Within r²SCAN+rVV10, fluorinated anatase TiO2(001) carrying 4.7 atop F per square nanometre, after uptake of 0.8 HF per square nanometre (simulation cell with a 1.28 nm² cross-section parallel to the surface) (remark: a rebuilt layer, which a real surface needn't reach; from a provisional projection) is found to have a mean ICOHP per F-Ti bond, added F with 2 Ti neighbors of -3.22 eV and an average F–Ti ICOBI of added F atoms coordinated to 2 Ti of 0.39.